Computed values

r2SCAN run on O-doped asymmetric (10 -6 -4 1)/(8 -6 -2 -9) grain boundary (70°) in hcp Ru, lowest arrangement found, 3.97 solute atoms per nm² (remark: not checked against measurements; the solute changed the boundary's structure; a lower structure may exist) finished: segregation energy from its most stable site in bulk Ru (negative if bound) (mean per solute atom) = -2.78 eV